interstitial H near the interface of amorphous Al2O3 on amorphous In3GaZn2O8, 0.2 Å into the amorphous Al2O3 from interface 2, bonded to 1 O at charge +1, bonded to 1 Ga at charge -1 by HSE (remark: one site in one model; one charge is only metastable; the H stays a proton, with its electrons on the stack's own atoms; its depth differs with its charge; this method missed its lab check) => E_t − E_v (+1/0), a-In3GaZn2O8 4.71 eV, CTL (+1/0) depth below the a-In3GaZn2O8 CBM -2.44 eV, E_t − E_v (+1/0), a-Al2O3 5.21 eV, CTL (+1/0) depth below the a-Al2O3 CBM 0.23 eV
missing O atom with N added, near the boundary of amorphous HfO2 on amorphous In3GaZn2O8, 6.4 Å into the amorphous In3GaZn2O8 from interface 1 by HSE (remark: one site in one model; a metastable level; the glass itself may hold the carrier; includes a wider rearrangement of the stack; this method missed its lab check) => E_t − E_v (+1/0), a-In3GaZn2O8 1.46 eV